Calculated properties

crystal  case  theory  remark  result
(2×1)-reconstructed Si$_{0.5}$Ge$_{0.5}$(100) surface with each dimer atom capped by a single hydrogen atom  reaction Si-H* + ZnEt2 → Si-ZnEt* + C2H6 (ligand exchange on a hydrogen-ended surface), 1.22 nm² cell  r²SCAN+rVV10  one random arrangement of the alloy  transition-state interatomic distance of the H–C bond made in the reaction 1.60 Å; transition-state interatomic distance of the Zn–Si bond made in the reaction 2.63 Å; R(Si-H) in the transition-state geometry, bond broken 1.91 Å; R(Zn-C) in the transition-state geometry, bond broken 2.15 Å; minimum possible magnitude of the imaginary frequency at the saddle point 1198 1/cm
single Ru adatom on bare CoSi2(111), ending in a Si-Co-Si trilayer  -  transition-state theory on rev-vdW-DF2 with r²SCAN+rVV10's prefactor  the same calculation in r2SCAN+rVV10 missed its lab check on barriers; functionals disagree on its spin  adatom hop rate per path along the easy diffusion direction at 25 °C 8.8e-27 s⁻¹; adatom hop rate per path along the easy diffusion direction at 100 °C 5.8e-19 s⁻¹; adatom hop rate per path along the easy diffusion direction at 250 °C 4.7e-10 s⁻¹; adatom hop rate per path along the easy diffusion direction at 400 °C 4.1e-05 s⁻¹
atomistic model 3 of SiO$_{2}$ on the basal planes of 4H-SiC  C atom (bonded to 1 F at 1.43 Å and 3 Si at 1.89 to 1.91 Å; bonded to the added F; 0.7 Å into the 4H-SiC from the interface at the C face (000-1) of 4H-SiC) at a C dangling bond (backed by three Si) with added F (charge 0; at the interface at the C face (000-1) of 4H-SiC) in a stack  HSE06 ΔSCF  atoms' shifts narrowly missed their lab check; one small model of the interface  defect-induced shift in the C 1s binding energy of the same atom 1.79 eV
five-coordinate site of GaF$_{3}$(01$\bar{1}$2)  top Ga atom (originally bonded to 5 F) carrying 1 CH3 (the surface has 1 F fewer), 2.01 nm² cell  r²SCAN+rVV10  a state may be metastable  Bader net atomic charge (NAC) of Ga 1.89 e; total Bader charge on the ligands -0.28 e; distance the Ga atom is displaced outwards 0.48 Å; shortest bond length between the Ga atom and the surface 1.95 Å; number of remaining Ga–surface bonds 5